Simulation summary

1. La₂Co₃ (space group #164): r²SCAN theoretical band gap 0.00 eV
2. potassium oxide (space group #141): HSE theoretical least direct gap 1.46 eV, density 1.78 g/cm³, energy above competing phases 58 meV/atom; vs observed: K2O (cubic, Fm-3m): density = 2.32 g/cm³ (293 K, listed as specific gravity)
3. ErPd₂Si (space group #62): r²SCAN energy given off on taking up O2 10.80 eV per molecule, mass that the first step takes up as O2 1.0 %
4. Cs₂LiCeBr₆ (space group #225): r²SCAN volume 35.8 Å³/atom